compound	case	functional	remark	(+3/+1) charge transition level above the a-In₃GaZn₂O₈ VBM [eV]	(+1/0) charge transition level above the a-In₃GaZn₂O₈ VBM [eV]
tungsten substituting for indium near the interface of amorphous HfO₂ on amorphous In₃GaZn₂O₈	1.3 Å into the amorphous In3GaZn2O8 from interface 1	HISS	one site in one model; the glass itself may hold the carrier; includes a wider rearrangement of the stack; the same calculation in HSE06 missed its lab check	3.04	3.05